Simulation summary

crystal, space group, system, functional, remark, result
cubic BaF₂, #225, "CaF2-type, under uniaxial tensile stress along [100]", GGA-PBEsol, the same calculation in r2SCAN missed its lab check; in r2SCAN an instability sets in before the peak, "ideal tensile strength (ITS, first local maximum in true stress) 29.4 GPa"
AlN, P63mc, "ordered alloy with B on 1 of 8 Al sites, wurtzite structure, neutral Al7BN8 cell of symmetry P3m1, in tension along [0001], other stresses relaxed", r²SCAN, "not checked against measurements; the structure may change to another form before the highest stress; earlier instabilities weren't tested; the guest probably rearranges at a first, lower peak", "ideal tensile strength (a later, higher peak of the true stress) 34.0 GPa"
TaAl3, I4/mmm, "D022 structure, in tension along [111], other stresses relaxed", RPBE, the same calculation in r2SCAN missed its lab check; in r2SCAN an instability sets in before the peak, "ideal tensile strength (ITS, first local maximum in true stress) 19.4 GPa"
Cu, Fm-3m, "ordered alloy with Bi on 1 of 16 Cu sites, neutral Cu15Bi cell of symmetry Im-3m, in tension along [110], other stresses relaxed", RPBE, not checked against measurements; earlier instabilities weren't tested, "ideal tensile strength (ITS, first local maximum in true stress) 2.93 GPa; engineering tensile strain at peak stress 7.5 %; Δσ_ideal/σ_ideal(pure host) -33.9 %"
Σ5 (210)[001] symmetric tilt grain boundary in CsCl-type NiAl, -, "tension normal to the boundary at 0 K, lateral lattice fixed, 88-site bicrystal, minimum width 5.7 Å, boundary spacing 14 Å, 450 eV cutoff", RPBE, not checked against measurements; usually a few % past an instability, theoretical tensile strength (peak normal stress) 16.4 GPa
tetragonal TiAl₃, #139, "D0₂₂, uniaxial tension along [110], other stresses relaxed", GGA-PBEsol, the same calculation in r2SCAN missed its lab check, "ideal tensile strength (ITS, first local maximum in true stress) 20.3 GPa"
orthorhombic NiAl₃, #62, "cementite structure with lattice parameters c < a < b, uniaxial tensile stress in the [100] direction, transverse stresses relaxed", RPBE, the same calculation in r2SCAN missed its lab check, "ideal tensile strength (ITS, first local maximum in true stress) 10.6 GPa"
Σ7 (21-30)[0001] symmetric tilt grain boundary in hcp Ru, -, "tension normal to the boundary at 0 K, lateral lattice fixed, 54-site bicrystal, minimum width 4.3 Å, boundary spacing 12 Å, 450 eV cutoff", RPBE, not checked against measurements; usually a few % past an instability, theoretical tensile strength (peak normal stress) 26.8 GPa
hexagonal CdS, #186, "wurtzite-type, stretched along [0001] with transverse and shear stresses relaxed to zero", HSE06 on r²SCAN geometries, the same calculation in r2SCAN missed its lab check, "ideal strength in tension, estimated at the strain where the r2SCAN stress peaks 10.0 GPa"
orthorhombic ZrO₂, #29, "polar orthorhombic phase (b < c < a), tension in the [100] direction, other stresses zero", RPBE, the same calculation in r2SCAN missed its lab check; the functionals may not fail in the same way; the crystal gives way abruptly, "ideal tensile strength (ITS, first local maximum in true stress) 2.28 GPa"
hexagonal Be, #194, "under uniaxial tension along [0001], all other stress components relaxed", GGA-PBEsol, the same calculation in r2SCAN missed its lab check, "ideal tensile strength (ITS, first local maximum in true stress) 23.8 GPa"